First-principles data

According to r2SCAN-D4/SMD//B3LYP-D4, hydrolysis of the Si–O bond in the SiO2 cluster model Si(OSiH3)F2-OSiH3 by H2O in aqueous solution (2 additional explicit water molecules, pure water, associative mechanism) (remark: this method missed its lab check) has a relative free energy of the product complex (PC) at 25 °C, with the sum of the isolated reactants set to zero of 22.3 kJ/mol.